Computed values

## Na2HF (No. 123)
DFT-PBEsol results
strong-absorption onset (α = 10 μm⁻¹): 4.949 eV
reflectivity at 589 nm: 5.219 %
n at 589 nm: 1.592
optical constant k at λ = 589 nm: 0.000
n at 193 nm: 1.665
optical constant k at λ = 193 nm: 1.335

## zinc-blende MgSe, biaxial ε∥ = -1.5%, (001) plane
mBJ results
strong-absorption onset (α = 10 μm⁻¹): 5.102 eV
reflectivity at 589 nm: 12.16 %
n at 589 nm: 2.071
optical constant k at λ = 589 nm: 0.000
n at 193 nm: 2.979
optical constant k at λ = 193 nm: 1.810
experiment: unstrained MgSe (phase not stated): refractive index = 2.42 (at 589 nm)